Crystal, Theory, Remark, Result
Ir(CH₃CH(CH₂)CH₃)F₅* → IrF₅* + CH₃CH(CH₂)CH₃* on the Al/Ir-terminated IrAl(110) surface, r²SCAN+rVV10//rev-vdW-DF2, this method puts whole depositions too far uphill; a bond is so stretched that an adsorbate may be little more than its pieces, reaction energy at infinite separation of the adsorbed species -0.30 eV
gas-phase reaction Zr(iBu)(NMe2)3 → Zr(NMe2)3 + iBu, a collision-limit estimate on ωB97M-V//PBE0-D3(BJ), not checked against measurements, log10 of an upper bound on the high-pressure rate constant in s⁻¹ at 200 °C -12.9; log10 of an upper bound on the high-pressure rate constant in s⁻¹ at 300 °C -7.1; log10 of an upper bound on the high-pressure rate constant in s⁻¹ at 400 °C -3.0